DFT results

When CuO in P42/mmc is calculated with PBEsol, the in-plane ρλ product is 15.91 10⁻¹⁶ Ω m² and the ρλ figure of merit for c-axis transport is 8.045 10⁻¹⁶ Ω m².
When Ag2HgSe4Si in #121 is calculated with rev-vdW-DF2, the heat of formation is -0.20 eV atom⁻¹.
When Ag4Br5Na in #139 ((001)-plane biaxial strain: +1.6%) is calculated with GFN1-xTB (tight binding) (remark: without LO-TO splitting), the highest phonon wavenumber at q = 0 (without LO–TO splitting) is 182 1/cm.
We ran r2SCAN on AlAs4Ga4P in #160 and found that its heat of formation is -0.50 eV atom⁻¹.
In experiments on unstrained ZnSe (F-43m), the static permittivity is 9.2 (300 K). When zinc-blende ZnSe in F-43m (+3% uniaxial strain along [001]) is calculated with SOGGA (remark: doubtful), the ε(0) is 10.3.
When Co3S4V in #215 is calculated with HSE06, the calculated bandgap is 0.00 eV.
When Cu2Ga2SSeTe2 in #5 is calculated with PBEsol (remark: doubtful: the gap is so narrow that the bands may be inverted), the CBM effective mass is 0.04 mₑ.
When Al2GaN4Sc in #156 (under uniaxial strain of -1.5% in the [0001] direction, other dimensions fixed) is calculated with MACE-MPA-0 (machine-learned potential), the strain energy is 2.236 meV per atom and the uniaxial stress (+ tensile, − compressive) is -4.059 GPa.
When O4PtSn in #65 is calculated with MACE-MPA-0 (machine-learned potential), the G_VRH is 71.98 GPa, the Young's modulus E in the Hill approximation is 189.8 GPa, the Voigt-Reuss-Hill Poisson ratio ν_VRH is 0.318, the aggregate compressional wave velocity V_P is 5.578 km s⁻¹, the transverse wave speed c_T in a polycrystalline solid is 2.880 km s⁻¹ and the Debye characteristic temperature from elastic data is 418.7 K.
We ran PBEsol on AgEuFSe in #129 (+1% [110] uniaxial strain) and found that its net magnetization is 1.74 μ_B/atom.
When delafossite copper indium oxide in #166 is calculated with TASK, the calculated bandgap is 1.23 eV.
We ran PET-OMat-S (machine-learned potential) on PtPdCo2 in Cmmm and found that its max. Γ phonon freq. (computed cell) is 242.6 1/cm.
We ran r2SCAN on AlCaGaS4 in #125 and found that its heat of formation is -1.48 eV atom⁻¹.
We ran SG4 on Cr2V in #227 (remark: without LO-TO splitting) and found that its highest phonon wavenumber at q = 0 (without LO–TO splitting) is 480 1/cm.
When ordered In0.875Al0.125P in #160 (constrained to the In7AlAs8 lattice) is calculated with HSE06, the calculated direct band gap is 0.937 eV.
When CMn3Pt in #115 is calculated with HSE06 (remark: doubtful), the net magnetization is 0.00 μ_B/atom.
We ran HSE06 on Co2AuSn2 in P3m1 (at 3 GPa) (remark: doubtful; without LO-TO splitting) and found that its highest phonon wavenumber at q = 0 (without LO–TO splitting) is 224 1/cm.
We ran r²SCAN+rVV10 on Al3Co4W in #139 and found that its density of states within about 0.2 eV of the Fermi energy is 0.278 states/eV per atom, its degree of spin polarisation around E_F is 83.51 % and its maximum spin magnetic moment on a single atom is 0.909 μB.
When BeAg2TiS4 in I-42m (-3% uniaxial strain along [100], other dimensions held) is calculated with LDA, the calculated direct band gap is 1.084 eV.
When AlCu4ScTiZn in #123 is calculated with PBEsol (remark: without LO-TO splitting), the highest phonon wavenumber at q = 0 (without LO–TO splitting) is 315 1/cm.
We ran r2SCAN on Ag2Ni2SbSn in #99 (remark: without LO-TO splitting) and found that its highest phonon wavenumber at q = 0 (without LO–TO splitting) is 199 1/cm.
We ran LDA on C2LiLuO6 in #148 and found that its heat of formation is -2.44 eV atom⁻¹.
We ran HSE06 on CsNaS2Zn in #119 and found that its Debye characteristic temperature from elastic data is 216.3 K.
We ran LDA on Se2V3 in #139 and found that its heat of formation is -0.57 eV atom⁻¹.